Calculated properties

Crystal, Space group, System, Functional, Remark, Result
tetragonal Mo1 Ta6 W1, "I4/mmm, no. 139", "(100) face, thickness t = 6.9 Å", r²SCAN+SOC, doubtful: it includes the strain energy of another functional's geometry, specific surface energy 2.82 J m⁻²
YScInN3, P4/nmm, -, GGA-PBEsol, -, elastic stiffness c13 111.4 GPa; elastic stiffness c33 329.1 GPa; elastic stiffness c44 120.3 GPa; ν_VRH 0.230; polycrystalline longitudinal sound velocity 7.320 km/s; S-wave velocity of the polycrystalline material 4.332 km/s
tetragonal Ge1 Hf1 Ti1, "P4/nmm, no. 129", "substitutional Zr impurity at the Hf site, on 1 of 8 sublattice sites", BLYP, -, density of states within about 0.4 eV of the Fermi energy 0.791 states/eV per atom
tetragonal Mg1 O2 Zn1, "P4/nmm, no. 129", "(100) face, thickness t = 9.0 Å", PBEsol+U, doubtful: it includes the strain energy of another functional's geometry, specific surface energy 2.08 J m⁻²
Sc2Ti2Ge2N, I4/mmm, -, HSE, -, calculated band gap Eg 0.00 eV
PdPtSn, P-62m, "Ni substituting for Pt, 1 in 9", GGA-PBEsol, -, density of states within about 0.4 eV of the Fermi energy 0.335 states/eV per atom
TaNbN2, P-62m, "neutral N vacancy, 36-atom cell, from the pure elements", HSE, doubtful: it includes the strain energy of another functional's geometry, energy of formation 5.10 eV
orthorhombic Hg4 S1 Se2 Te1, "Pmm2, no. 25", "substitutional I impurity at the Se site, on 1 of 8 sublattice sites", vdW-DF3-opt1, -, calculated energy separation between the highest filled and lowest empty states 0.000 eV